* amorphous SiO2 surface bearing 4.1 OH groups per nm², reaction O-[C3H9Si]* + MoO2Cl2 → O-MoO2Cl* + [C3H9Si]Cl at a full inhibitor layer of hexamethyldisilazane (bound by SiMe3(NHSiMe3) + H* → SiC3H9* + SiC3H11N; 2.8 per nm²), less one molecule per cell,, 1.45 nm² supercell: ωB97M-V//r²SCAN+rVV10 (remark: not checked against measurements; one patch of a glass that a learned potential made; the slab has a lower form) transition-state energy (relative to the separated reactants) 0.82 eV, activation barrier (from the adsorbed state) 1.38 eV, reaction energy (from the separated reactants to the adsorbed products) -0.49 eV, reaction energy (from the separated reactants to the separated products) 0.24 eV
* clean W(110), reaction HfCpCl3 → C5H4Cl3Hf* + H* (by C-H scission; HfCpCl3 = trichloro(cyclopentadienyl)hafnium) at a full inhibitor layer of butanethiol (bound by BuSH → C4H9* + S* + ½ H2; 2.7 per nm²), 1.48 nm² supercell: r²SCAN+rVV10 (remark: not checked against measurements; the inhibitors move aside, over an unknown barrier) transition-state energy (relative to the separated reactants) 0.44 eV, activation barrier (from the adsorbed state) 1.21 eV, shift of the transition-state energy by the inhibitor (inhibited less uninhibited surface, each at its best site) 3.34 eV, reaction energy (from the separated reactants to the adsorbed products) -0.58 eV